Calculated properties

ordered PbZr0.5Ti0.5O3 (R3m), Ba on the Zr site (BaZr); DFT (r2SCAN) (remark: this charge state isn't settled); nearest-neighbor Ba-O distance (charge state +2) 2.41 Å; displacement of Ba from the lattice site in charge state +2 0.73 Å; nearest-neighbor Ba-O distance (charge state 0) 2.51 Å; displacement of Ba from the lattice site in charge state 0 0.83 Å